Calculated properties

Compound, System, Theory, Remark, "log10(k∞,max/s⁻¹) at 200 °C", "log10(k∞,max/s⁻¹) at 300 °C", "log10(k∞,max/s⁻¹) at 400 °C"
gas-phase reaction TaF4(OiPr) → TaF3(OiPr) + F, -, a collision-limit estimate on PBE0-D3(BJ), not checked against measurements, -45.7, -34.7, -27.0
gas-phase reaction OsO3 → OsO2 + O, -, a collision-limit estimate on CCSD(T)//PBE0-D3(BJ), not checked against measurements; a large T1 diagnostic, -48.0, -36.4, -28.4
gas-phase reaction Ta(iBu)F4 → TaF4 + iBu, -, a collision-limit estimate on ωB97M(2)//PBE0-D3(BJ), not checked against measurements, -12.1, -6.5, -2.6
the gas-phase reaction NbI4 → NbI3 + I, -, a collision-limit estimate on ωB97M(2)//PBE0-D3(BJ), not checked against measurements, -13.3, -7.9, -4.1
gas-phase reaction Mo(NMe2)5 → Mo(NMe2)4 + NMe2, -, a collision-limit estimate on PBE0-D3(BJ), not checked against measurements, 6.9, 9.1, 10.6
gas-phase reaction PMe2(NH2) → PMe2 + NH2, -, a collision-limit estimate on CCSD(T)//PBE0-D3(BJ), not checked against measurements, -18.6, -12.2, -7.7
the gas-phase reaction RuCp(SiH3)(CO)2 → RuCp(SiH3)(CO) + CO, -, a collision-limit estimate on ωB97M(2)//PBE0-D3(BJ), not checked against measurements, -1.8, 1.7, 4.2
gas-phase reaction ZrCl3(NSi2H6) → ZrCl3 + NSi2H6, NSi2H6: disilylamido, a collision-limit estimate on r2SCAN-D4//PBE0-D3(BJ), not checked against measurements, -28.0, -19.7, -13.9
gas-phase reaction Zr(OMe)3(OEt) → Zr(OMe)3 + OEt, -, a collision-limit estimate on PBE0-D3(BJ), not checked against measurements, -29.4, -20.7, -14.6
gas-phase reaction Ru(cod)(CO)3 → Ru(CO)3 + cod, "cod: 1,5-cyclooctadiene", a collision-limit estimate on CCSD(T)//PBE0-D3(BJ), not checked against measurements, -7.9, -3.0, 0.4
the gas-phase reaction HfF4(NMe3) → HfF4 + NMe3, -, a collision-limit estimate on CCSD(T)//PBE0-D3(BJ), not checked against measurements, 5.0, 7.3, 8.9
the gas-phase reaction ZrF2(OH)2 → ZrF2(OH) + OH, -, a collision-limit estimate on r2SCAN-D4//PBE0-D3(BJ), not checked against measurements, -39.9, -30.0, -23.0
gas-phase reaction Hf(NMe2)3 → Hf(NMe2)2 + NMe2, -, a collision-limit estimate on ωB97M-V//PBE0-D3(BJ), not checked against measurements, -19.3, -12.6, -7.9
gas-phase reaction Sr(iPr-fmd)2 → Sr(iPr-fmd) + iPr-fmd, "iPr-fmd: N,N'-diisopropylformamidinato", a collision-limit estimate on PBE0-D3(BJ), not checked against measurements, -24.1, -16.2, -10.7
gas-phase reaction In(CF3)Cl2 → InCl2 + CF3, -, a collision-limit estimate on CCSD(T)//PBE0-D3(BJ), not checked against measurements, -7.0, -2.6, 0.4
gas-phase reaction InCl3(PH3) → InCl3 + PH3, -, a collision-limit estimate on ωB97M(2)//PBE0-D3(BJ), not checked against measurements, 9.3, 10.7, 11.6
the gas-phase reaction TaCl3(NMe2)2 → TaCl2(NMe2)2 + Cl, -, a collision-limit estimate on r2SCAN-D4//PBE0-D3(BJ), not checked against measurements, -25.5, -18.1, -13.0
the gas-phase reaction GaMe3(NHMe2) → GaMe3 + HNMe2, -, a collision-limit estimate on PBE0-D3(BJ), not checked against measurements, 9.6, 11.0, 12.1
the gas-phase reaction [LuCl3]2 → 2 LuCl3, -, a collision-limit estimate on PBE0-D3(BJ), not checked against measurements, -5.5, -1.2, 1.7
gas-phase reaction BCl3(PMe3) → BCl3 + PMe3, -, a collision-limit estimate on CCSD(T)//PBE0-D3(BJ), not checked against measurements, 5.3, 7.6, 9.1
gas-phase reaction CoCp(C2Me2)(CO) → CoCp(C2Me2) + CO, C2Me2: 2-butyne, a collision-limit estimate on ωB97M(2)//PBE0-D3(BJ), not checked against measurements; far from the other functionals; a ground state's spin is unsure, -9.0, -4.2, -0.8
gas-phase reaction GaH3(py) → GaH3 + pyridine, py: pyridine, a collision-limit estimate on PBE0-D3(BJ), not checked against measurements, 6.3, 8.1, 9.4
gas-phase reaction Ru(acac)2(CO)2 → Ru(acac)2(CO) + CO, acac: acetylacetonato, a collision-limit estimate on r2SCAN-D4//PBE0-D3(BJ), not checked against measurements, -3.8, 0.0, 2.7
gas-phase reaction Si(OMe)3(OCH2CF3) → Si(OMe)3 + OCH2CF3, -, a collision-limit estimate on PBE0-D3(BJ), not checked against measurements, -34.6, -24.9, -18.2